Calculated properties

[r2SCAN meta-GGA] tetragonal MgGa2SiN4(100) (space group I-42m), film 4.5 angstroms in thickness: specific surface energy = 3.4 J/m2
[DFT-LDA] L12 TiAl3, Bi_{Ti} defect, 1 of 8 replaced: electronic density of states near the Fermi level (within about 0.4 eV) = 0.590 states/eV per atom
[mTASK] orthorhombic Ag2SiTe3(010) (space group Cmc2_1), film 7.6 angstroms in thickness: conduction band minimum below the vacuum level = 3.4 eV
[PET-OMat-S (machine-learned potential)] trigonal KMgSbCl6 (space group P312): B0 = 15 GPa
[HSE06 hybrid DFT] tetragonal TaRuO4(110) (space group I4_1md), film 4.8 angstroms in thickness: conduction band minimum below the vacuum level = 5.5 eV
[PET-OMat-S (machine-learned potential)] trigonal RbLiTeCl6 (space group P312): heat of formation = -1.4 eV per atom
[r2SCAN meta-GGA] tetragonal ZrNiSi(001) (space group I4/mmm), film 6.5 angstroms in thickness: electronic density of states near the Fermi level (within about 0.2 eV) = 1.352 states/eV per atom
[r2SCAN+rVV10] monoclinic SrPb2O2Cl2 (space group C2/m), neutral Li_{i} defect, supercell size: 28 atoms: maximum host-atom displacement Δr_max = 0.440 Å